Simulation summary

* NiSi2 (Fm-3m), P on Si's site near Si on Ni's site: r2SCAN (remark: the real crystal may never be dilute in its defects) distance from the P defect atom to the nearest Si site of the perfect lattice 0.18 Å